Computed values

Mg2Bi [P6/mmm] was studied in DFT (r2SCAN) (remark: without LO-TO splitting), where its ω_max(Γ) equals 252 cm⁻¹. Within MACE-MPA-0 (machine-learned potential), Mg6ZnSe7 [R-3m] (remark: without LO-TO splitting) is found to have an ω_max(Γ) of 329 cm⁻¹.